Computed values

| Crystal | Space group | Theory | Formation enthalpy [eV/atom] |
|---|---|---|---|
| Ga₂SnO₄ | Ama2, #40 | hybrid DFT (HSE06) | -1.71 |
| ordered HgTe₀.₇₅S₀.₂₅ | P-4m2, #115 | r2SCAN+rVV10 | -0.15 |
| Ca₃Mg₉Al₈Si₁₂O₄₈ | C2, #5 | DFT (r2SCAN) | -3.16 |
| M'-terbium tantalate | - | DFT (r2SCAN) | -3.58 |
| EuY | P-3m1, #164 | DFT (r2SCAN) | 0.02 |
| SrFeIrO₆ | P312, #149 | hybrid DFT (HSE06) | -1.33 |
| Ag₂ZnSnS₄ (silver zinc tin sulfide) | Pc, #7 | hybrid DFT (HSE06) | -0.50 |
| Cu₃₂Hg₁₅CrO₆₄ | I-4, #82 | r2SCAN+U | -0.57 |
| La₂₄MgTi₇O₄₈ | Cm, #8 | hybrid DFT (HSE06) | -3.41 |
| Ca₂Ga₂Se₂S₃ | P-3m1, #164 | vdW-DF-cx | -1.33 |
| Li₃AgNb₈O₂₂ | P1, #1 | r2SCANh | -2.72 |
| Fe9O10 | P-1 | r2SCAN+U | -1.48 |
| AuCu3-type MgPd₃ | - | DFT (r2SCAN) | -0.47 |
| MnTaNbO6 | P21212 | hybrid DFT (HSE06) | -2.71 |
| K₈Pb₃MgCl₁₆ | C2/m, #12 | r2SCAN+rVV10 | -2.02 |
| anti-K2NiF4-type Ca₄Sb₂O | - | DFT (r2SCAN) | -1.86 |